Computed values

| formula | symmetry | functional | result |
|---|---|---|---|
| LaYO2(O2) | No. 8 | DFT-r2SCAN | rms displacement along one axis at 0 K (La) 0.031 Å; rms displacement along one axis at 0 K (Y) 0.035 Å; rms displacement along one axis at 0 K (O) 0.058 Å |
| La6Ni6P17 | No. 217 | DFT-r2SCAN | rms displacement along one axis at 0 K (La) 0.036 Å; rms displacement along one axis at 0 K (Ni) 0.042 Å; rms displacement along one axis at 0 K (P) 0.047 Å |
| KMo5O13 | No. 4 | r2SCAN+U | rms displacement along one axis at 0 K (K) 0.067 Å; rms displacement along one axis at 0 K (Mo) 0.033 Å; rms displacement along one axis at 0 K (O) 0.057 Å |
| KPdPS4 | No. 136 | r2SCAN+rVV10 | rms displacement along one axis at 0 K (K) 0.073 Å; rms displacement along one axis at 0 K (Pd) 0.046 Å; rms displacement along one axis at 0 K (P) 0.054 Å; rms displacement along one axis at 0 K (S) 0.062 Å |
| Ba3Nb16O23 | No. 65 | DFT-r2SCAN | rms displacement along one axis at 0 K (Ba) 0.037 Å; rms displacement along one axis at 0 K (Nb) 0.031 Å; rms displacement along one axis at 0 K (O) 0.053 Å |
| LaVO4 | P21/c | DFT-r2SCAN | rms displacement along one axis at 0 K (La) 0.035 Å; rms displacement along one axis at 0 K (V) 0.038 Å; rms displacement along one axis at 0 K (O) 0.063 Å |
| CdPtF6 | R-3 | DFT-r2SCAN | rms displacement along one axis at 0 K (Cd) 0.042 Å; rms displacement along one axis at 0 K (Pt) 0.033 Å; rms displacement along one axis at 0 K (F) 0.067 Å |
| Hf2ZrN4 | Cmcm | DFT-r2SCAN | rms displacement along one axis at 0 K (Hf) 0.027 Å; rms displacement along one axis at 0 K (Zr) 0.035 Å; rms displacement along one axis at 0 K (N) 0.052 Å |
| kyawthuite (bismuth antimonate) | No. 15 | DFT-r2SCAN | rms displacement along one axis at 0 K (Bi) 0.031 Å; rms displacement along one axis at 0 K (Sb) 0.028 Å; rms displacement along one axis at 0 K (O) 0.056 Å |
| Sr3In2Ge3O12 | Ia-3d | DFT-r2SCAN | rms displacement along one axis at 0 K (Sr) 0.038 Å; rms displacement along one axis at 0 K (In) 0.033 Å; rms displacement along one axis at 0 K (Ge) 0.034 Å; rms displacement along one axis at 0 K (O) 0.055 Å |
| CdAl4As4S | R3m | DFT-r2SCAN | rms displacement along one axis at 0 K (Cd) 0.045 Å; rms displacement along one axis at 0 K (Al) 0.052 Å; rms displacement along one axis at 0 K (As) 0.041 Å; rms displacement along one axis at 0 K (S) 0.052 Å |
| Ag3O | P-31m | DFT-r2SCAN | rms displacement along one axis at 0 K (Ag) 0.042 Å; rms displacement along one axis at 0 K (O) 0.064 Å |